DFT results

Q: What does PBE give for substitutional Nb on the W site in a sheet of WSeTe (x_Nb = 14.3%)?
A: The vertical height h between the lowest and highest atoms is 3.510 Å, the average distance from the dopant site to its 6 nearest neighbors is 2.688 Å and the change in the in-plane area per atom is 1.390 %.

Task: estimate the PBE+D3(BJ) result for a sheet of ZrNBr (R-3m) (2 layers).
Answer: calculated smallest direct gap 2.049 eV

Q: What does PBE give for a neutral N monovacancy (site 3 of 3) in Lu3In2N5 (C2/m, No. 12) (30-site supercell)?
A: The calculated largest eigenvalue gap in the neighborhood of the Fermi level is 0.717 eV and the calculated E_LUMO − E_HOMO is 0.000 eV.

Task: estimate the PBE result for MnAuIn4 (I422).
Answer: density of states N(E) averaged over approximately E_F ± 0.4 eV 0.600 states/eV per atom, electron spin polarization in an energy window around E_F -29.75 % and largest local magnetic moment (spin contribution) 3.451 μ_B

Task: estimate the PBE+D3 result for the ordered Ge0.5Si0.5O2(010) surface (Pc, No. 7) (5.1 Å thick layer) (remark: doubtful: it includes the strain energy of another functional's geometry).
Answer: surface energy σ 0.77 J/m^2

Q: What does SevenNet-l3i5 (machine-learned potential) give for a neutral In self-interstitial in B1 InN (N-rich environment, 32 atoms per supercell)?
A: The formation enthalpy is 5.61 eV.

Q: What does PBEsol give for substitutional Cd on the Si site in SiAl7 (P4/mmm, No. 123) (substituted fraction x = 1/8)?
A: The ΔE_sub is 0.24 eV.

Q: What does r2SCAN+rVV10 give for 1T-Sc2CCl2 (P-3m1, No. 164)?
A: The unit-cell edge length a is 3.427 Å, the unit-cell parameter c is 8.863 Å, the density is 3.183 g cm⁻³, the mean NN distance is 2.431 Å and the average spacing between neighboring layers is 8.864 Å.
Experiment gives it a = 3.4, c = 8.858 Å (Ta2S2C type, X-ray diffraction).

Q: What does WC give for the Fe(111) surface (Im-3m, No. 229) (12.7 Å thick layer)?
A: The net spin moment is 2.02 μB per atom.

Task: estimate the LDA result for the TiNiS2(010) surface (Imm2, No. 44) (5.6 Å thick layer) (remark: doubtful: it includes the strain energy of another functional's geometry).
Answer: surface energy σ 2.13 J/m^2

Task: estimate the MACE-MPA-0 (machine-learned potential) result for a neutral Te-on-As antisite defect in Ge2As2Te5 (P-3m1, No. 164) (36-atom supercell, elemental reference states) (remark: doubtful: it includes the strain energy of another functional's geometry).
Answer: formation enthalpy 0.41 eV

Task: estimate the PBEsol result for substitutional In on the Li site (next to 4 Bi and 4 Li) in cubic Li3Bi (Fm-3m, No. 225) (x_In = 2.08%).
Answer: unit-cell edge length a 6.724 Å, average distance from the dopant site to its 8 nearest neighbors 3.027 Å and ΔV_atom/V_atom 2.249 %